Calculated properties

Formula & Space group & Case & Functional & Result \\
\hline
ordered Mg$_{0.2}$Zn$_{0.8}$Se$_{0.4}$Te$_{0.6}$ & R3m & - & rMS-RPBEl & hole eff. mass (directional harmonic avg.) 0.276 mₑ \\
Rb$_2$K$_2$AgAuP$_2$ & Pm & biaxial ε$_∥$ = +0.75%, (010) plane & M06 & calculated band gap 2.4 eV \\